Calculated properties

r²SCAN gives interstitial H in non-crystalline In-Ga oxide of metal ratio In:Ga = 3:1 (Δμ = 0 relative to ½H$_2$, E$_F$ = CBM, sample 7 with 180 atoms) (remark: a learned potential made the glass; the activation energy is too high, to judge by measurements) a lowest formation energy plus long-range migration barrier (charge +1) of -0.12 eV. PBEsol on HSE06 geometries predicts that the model's 16 Zr atoms bonded to six O in the amorphous ZrO2 in a stack of ZrO$_2$/SiO$_2$ on a (001)-oriented silicon substrate (remark: atoms' shifts narrowly missed their lab check; one small model of the interface) has a mean initial-state Zr 3d binding-energy shift (relative to the mean line inside the amorphous ZrO2) of -0.05 eV, a lowest initial-state Zr 3d binding-energy shift (relative to the mean line inside the amorphous ZrO2) of -0.40 eV and a highest initial-state Zr 3d binding-energy shift (relative to the mean line inside the amorphous ZrO2) of 0.26 eV. transition-state theory on r²SCAN+rVV10 gives the reaction [C4H10O3P]* + Mo(cht)(CO)3 → [C4H10O3P]Mo(cht)(CO)2* + CO (Mo(cht)(CO)3 = tricarbonyl(cycloheptatriene)molybdenum) at a full inhibitor layer of butylphosphonic acid (bound by BuPO3H2 → PC4H10O3* + ½ H2; 5.6 per nm²) on clean TiN (100) facet (supercell area 1.78 nm², p$_{gas}$ = 10 Pa) (remark: not checked against measurements; a structure isn't fully relaxed; from a constrained structure, not a true saddle; with estimated vibrations) a log10 of the prefactor of the reaction from the adsorbed state in s⁻¹ (250 °C) of 10.8 and a log10 of the rate constant of the reaction from the adsorbed state in s⁻¹ (250 °C) of -79.7. rev-vdW-DF2 gives the reaction CH3C(O)2CHC(CH3)O* → CH3C(CH)O* + CH3C(O)O* on Co(0001) (remark: this method missed its lab check) an activation barrier from the adsorbed reactant of 0.39 eV. ωB97M-V//ωB97X-D3(BJ) predicts that the gas-phase dissociation LaHEt2 → LaHEt + C2H5 (remark: not checked against measurements) has a bond dissociation energy at 0 K of 2.76 eV. LAK + Landauer transport gives Al substituting for Si at the (011) twin boundary in MnP-type NiSi (3.01 solute atoms per nm²) (remark: the same calculation in r2SCAN missed its lab check on pure metals' clean boundaries; the solute hardly binds there; the solute's site lies off the boundary plane; may not be converged) a specific resistance added to the clean boundary's of 0.5 fΩ m², a specific resistance of 2.39 fΩ m², a mean electron reflection probability of 57.2 % and a Landauer conductance per area of 0.2393 ×10¹⁵ S/m². HSE06 predicts that interstitial F next to interstitial H in α-quartz SiO2 [P3221] (in its lowest form at each charge) (remark: the supercell may bias an open shell's anisotropy; not checked against measurements) has a lowest principal value of the elastic dipole (positive if it expands the crystal) (charge +1, Fermi level at the valence band top) of -4.1 eV, a middle principal value of the elastic dipole (positive if it expands the crystal) (charge +1, Fermi level at the valence band top) of -0.2 eV and a highest principal value of the elastic dipole (positive if it expands the crystal) (charge +1, Fermi level at the valence band top) of 10.6 eV. RPBE at r²SCAN's lattice gives substitutional carbon on the oxygen site next to substitutional silicon on the hafnium site in monoclinic hafnium oxide (charge +4, at a 3-fold site of O, C1 symmetry, local vibrational mode: the highest of 3, mainly a stretch of O-C) (remark: its lab check passed, but had no case like this) a harmonic wavenumber of 1489 cm-1. rev-vdW-DF2 gives gaseous Ir(C5Me5)(cod) (from the crystal with space group P21/c, 4 formula units per primitive cell, hypothetical packing copied from the Co analogue) a dipole moment of 2.14 D and a mean Ir-C bond length of 2.197 Å. RPBE + transition-state theory with r²SCAN vibrations predicts that interstitial silicon in scandium monosilicide [Cmcm] (remark: the same calculation in r2SCAN missed its lab check on diffusion in compounds; a lower path may exist) has a log10 of the defect's own diffusion coefficient in cm²/s at 300 °C (along b) of -15.7. HSE06 predicts that Hf-substituted wurtzite GaN (cation-site fraction 6.25%) with compensating cation vacancies (cation-site fraction 2.08%) (0 GPa, Ga$_{44}$Hf$_3$N$_{48}$ quasirandom supercell, single configuration) (remark: not checked against measurements) has a longitudinal sound speed along c at open circuit of 7.50 km/s. r²SCAN gives an extra La atom in amorphous LaAlO3 (charge +3, mean over cells' lowest sites) (remark: this method missed its lab check; a learned potential made the glass) a distance from La to its nearest atom of 2.37 Å. r²SCAN+rVV10 gives one HCl molecule in hydrogenated amorphous carbon (a-C:H) with 36% H (modelled as C96H54) (at one cell's lowest site, centred 2.36 Å from the nearest atom of the undisturbed glass, closest contact H to H 2.07 Å, at rest) (remark: the glass is a bond-switching model; for the intact gas, which may also react with the glass) a Bader charge of the molecule of -0.02 e, a bond length in the molecule of 1.299 Å, a largest displacement of an atom of the glass of 0.23 Å and a strain energy of the glass of 0.12 eV. LAK with a full core hole on r²SCAN geometries predicts that an O atom (neighbours Ga at 1.84 Å (which has 3 O), In at 2.13 Å (6 O), In at 2.15 Å (6 O); 3.07 Å from the defect) at an O vacancy (charge 0; the missing O was bonded to 1 In, 1 Ga and 1 Zn; nearest metals Zn at 1.5 Å, Ga at 1.7 Å, In at 2.1 Å, Ga at 2.9 Å and Zn at 3.5 Å) in amorphous mixed oxide of indium, gallium and zinc in the atomic proportions 2:1:1 (remark: such values missed their lab check; a learned potential made the glass) has a shift of the onset of the O K-edge absorption (relative to the same atom without the defect) of -0.41 eV and a shift of the centroid of the O K-edge absorption (relative to the same atom without the defect) of 0.12 eV. ωB97M-V/SMD//B3LYP-D4 predicts that the first TS of Si-N bond scission by HF in aqueous solution (Si(NH$_2$)$_2$(OH)-NH$_2$ cluster model of silicon nitride) (3 further explicit waters, etchant at 1 mol/L, associative path; at this point: Si-F forms) has a Si-N Wiberg bond order (bond to the leaving group) of 0.81, an intrinsic atomic orbital charge on the central Si of 1.83 e, an intrinsic atomic orbital charge on the leaving N of -1.02 e and a Si-F Wiberg bond order (forming bond) of 0.10. RPBE//rev-vdW-DF2 predicts that the reaction RuCp2(g) + SiCl4(g) + 7 H2(g) → RuSi(s) + 5 C2H4(g) + 4 HCl(g) (remark: this method missed its lab check, putting depositions too far uphill) has an electronic reaction energy of 0.67 eV, a reaction free energy with each gas at 1 bar (200 °C) of 0.29 eV, a reaction free energy with each gas at 1 bar (300 °C) of 0.06 eV and a reaction free energy with each gas at 1 bar (400 °C) of -0.14 eV.